[r2SCAN] substitutional titanium (Ti_Zn) with additional hydrogen near the a-HfO2/a-InGaZn4O7 heterointerface, 2.0 Å deep in a-InGaZn4O7, measured from interface 1 (remark: one site in one model; an unsure charge correction; not checked against measurements): binding energy (positive if bound) relative to interstitial H 5.8 Å into the amorphous InGaZn4O7, Fermi level at the VBM of amorphous InGaZn4O7 = 0.53 eV, H dissociation energy to interstitial H 5.8 Å into a-InGaZn4O7, E_F at the CBM of a-InGaZn4O7 = 0.53 eV
[CCSD(T)//ωB97X-D3(BJ)] gaseous pyridazine: ionization energy without geometry relaxation = 9.21 eV, adiabatic IE = 8.70 eV
[RPBE on r2SCAN+rVV10 geometries] one Mg atom on free-standing graphene with a Stone-Wales defect (remark: not checked against measurements): energy barrier for passing through the monolayer from the landing site = 4.98 eV
[RPBE//rev-vdW-DF2] cyclo[CH2CH2CH2CH2CHCH] adsorbed on Si-terminated C49-TiSi2(021) (axes a < c < b) (remark: the same calculation in rev-vdW-DF2 missed its lab check): adsorption energy E_ads (negative = bound) = -0.09 eV, energy of formation from CH4(g) and H2(g) = 5.93 eV
[r2SCAN+rVV10] freestanding (010)-oriented monoclinic HfO2 (P21/c) thin film with a thickness of 2 cation layers, clean surface (remark: not checked against measurements; it may have no barrier to the lower form; only metastable): magnitude of the in-plane cation–anion polar displacement at the film center = 0.162 Å, magnitude of the out-of-plane cation–anion polar displacement at the film center = 0.000 Å
[RPBE on rescaled r2SCAN geometries] Al3Ti [I4/mmm, no. 139], free-standing 0.46 nm thick (112) film, D022 structure, 2 atomic layers (remark: functionals differ widely on its moments): max. site magnetic moment = 0.00 μB
[ωB97M-V//ωB97X-D3(BJ)] gas-phase dissociation HfCl4(C2H4)⁺ (in loosely held pieces) → HfCl4⁺ + C2H4 (remark: not checked against measurements; DFT may falsely share the charge between the ion's pieces): dissociation energy at 0 K = 1.85 eV
[RPBE//rev-vdW-DF2] Ta(NH2)Cp2 adsorbed on N-terminated ε-TaN(10-11) (remark: the same calculation in rev-vdW-DF2 missed its lab check): E_f (vs. Ta(s), CH4(g), NH3(g), H2(g)) = 10.85 eV
[DD-PBE0] F on O's site in amorphous Ga-Zn oxide (Ga:Zn = 1:5), at an O site originally bonded to Zn at 1.96 Å, Zn at 2.00 Å, Zn at 2.02 Å, Zn at 2.03 Å (remark: a learned potential made the glass; not checked against measurements; one site in one model; the ion has left its site, so it's more like an interstitial near a neutral vacancy): E_c − ε(+1/-1) = -0.11 eV
[r2SCAN + Boltzmann transport] CsCl-type RuAl (remark: this method missed its lab check): electron mean free path λ at 295 K, from the ρλ product and the phonon-limited resistivity = 8.34 nm, current-weighted electron MFP at 295 K = 9.03 nm
[transition-state theory on r2SCAN+rVV10] amorphous organosilicate dielectric (SiCOH) averaging 0.33 methyl groups per silicon atom (simulated as Si30C10O55H30), one HF molecule, at the bottleneck in one periodic cell, closest contact 2.21 Å between H of the gas and O of the glass, opening centred 1.54 Å from the nearest atom of the undisturbed structure (remark: not checked against measurements; the glass is a bond-switching model; uncertain by an order of magnitude or more; a real film may be far more permeable): log10 P at 200 °C for that cell (dilute-gas permeability P in mol/(m·s·Pa)) = -13.9, log10 P at 400 °C for that cell (dilute-gas permeability P in mol/(m·s·Pa)) = -13.9
[r2SCAN] Mo [Im-3m], H-N pair (interstitial H and interstitial N), 108-site supercell, 3.89 Å apart, sharing 1 host neighbour, H beside 4 Mo, N beside 6 Mo (remark: not checked against measurements; the interaction reaches far, so further shells and periodic images may matter): binding energy (positive for attraction) = 0.094 eV
[optB88-vdW//rev-vdW-DF2] the reaction H2O* + I* → HI* + OH* on W(110) (remark: not checked against measurements): surface reaction energy ΔE, each adsorbate in its own cell = 1.07 eV
[LDA] anatase cell of 8 TiO2 units with 4 In and 4 Sb occupying Ti positions, energetically preferred among sampled configurations, mechanically free (remark: the same calculation in r2SCAN+rVV10 missed its lab check; these methods wrongly put other TiO2 phases below rutile): E − E_rutile = 237.2 meV per formula unit
[PBE0-D3(BJ)] gas-phase reaction TiCl3(NMe2) → TiHCl3 + MeN=CH2: size of the imaginary frequency along the reaction coordinate at the transition state = 278 cm⁻¹, C-H distance of the breaking bond at the TS = 2.021 Å, Ti-N distance of the breaking bond at the TS = 2.221 Å, R_TS(Ti-H) for bond formation = 1.708 Å
[r2SCAN] amorphous indium gallium zinc oxide with an atomic ratio of In:Ga:Zn = 4:1:1, Zn atom (bonded to 5 O; to 6 O without the defect; 3.84 Å from the defect) at an O vacancy holding one H (charge +1; as H on metal; the missing O was bonded to 4 In; nearest metals In at 2.0 Å, In at 2.3 Å, In at 2.6 Å, In at 2.6 Å and In at 3.5 Å) (remark: not checked against measurements; a learned potential made the glass; without the cell's charged background, about 0.2 eV higher per unit of positive charge; with the core hole its sign may differ): initial-state chemical shift of the Zn 1s binding energy from its mean in the defect-free film = -0.16 eV, Zn 1s binding energy shift without final-state effects, relative to the same atom in the absence of the defect = 0.13 eV
[r2SCAN+rVV10] clean Ru(0001), surface Ru atom (bonded to H and 9 Ru, and to C of the adsorbate; level with the adsorbate-free surface's top heavy atom) beside intact adsorbed Ru(EtCp)2, surface coverage 0.99 nm⁻² (remark: at best metastable, as a reacted form is lower): bonded Ru–H distance = 1.97 Å, smallest bond length d(Ru–Ru) = 2.58 Å, largest bonded Ru–Ru distance = 2.74 Å, d(Ru–C_ads) = 2.37 Å
[PBEsol] Hf0.5Zr0.5O2 (Pca2₁) doped with Sn at 12.5% of the cation sublattice, zero external stress, one special quasi-random Hf14Zr14Sn4O64 cell, domain-wall-free switching with interchange of the spacer and polar layers (remark: the same calculation in r2SCAN+rVV10 missed its lab check; real films switch at far lower fields): intrinsic coercive field from the maximum slope of the switching path, forward = 10.6 MV/cm, intrinsic coercive field for backward switching, from the steepest slope of the energy path = 10.5 MV/cm
[HSE06 on r2SCAN geometries] amorphous Ga2O3, O atom (bonded to 3 Ga; 3.21 Å from the defect) at interstitial H (charge -1; as a hydroxyl; nearest metals Ga at 2.6 Å, Ga at 2.6 Å, Ga at 2.8 Å, Ga at 2.8 Å and Ga at 2.9 Å) (remark: such values missed their lab check; a learned potential made the glass; metals trap two of the electrons, and in HSE06 such forms are almost never as stable as charge +1): NQCC C_Q for ¹⁷O = 6.89 MHz
[LAK + defect scattering theory] Al3Nb [I4/mmm, no. 139], Nb vacancy (VNb), D0_22 structure (remark: not checked against measurements; only the initial slope, as a whole at.% may add far less): direction-averaged residual resistivity per atomic percent in the dilute limit = 119 μΩ cm per at.%
[r2SCAN-D4//ωB97M-V] the gas-phase reaction In(NMe2)3 + H2S → In(NMe2)2(SH) + HNMe2 (remark: not checked against measurements; the reactants first form a complex; the barrier from the reactants' complex may be much higher): Δ‡H (one step, 298 K, from separated reactants) = -47.5 kJ mol⁻¹
[HSE06] Si, substitutional Tl atom (TlSi), total spin moment of 1 μB in the 0 charge state and 0 μB in the -1 charge state (remark: from an extrapolated curve; such barriers missed their lab check, and real ones can be far lower): classical e⁻ capture barrier (CCD curve crossing, q_initial = 0) = 0.93 eV, classical barrier to hole trapping by the defect in charge state -1, from configuration-coordinate curves = 0.14 eV
[HSE06 on r2SCAN+rVV10 geometries] polar orthorhombic (Pca21) Hf0.5Zr0.5O2 with Ga on 6.25% of the cation sites and F on 3.12% of the anion sites, zero external stress, one special quasi-random Hf15Zr15Ga2O62F2 cell, domain-wall-free switching with interchange of the spacer and polar layers (remark: not checked against measurements; may be too low, as this method's own top may lie elsewhere; another path to the same state is lower): polarization switching barrier = 48.3 meV per formula unit
[ωB97M-V//ωB97X-D3(BJ)] gaseous MnCl(CO)3⁻, anion of: tricarbonylchloromanganese: multiplicity of the most stable spin state = 2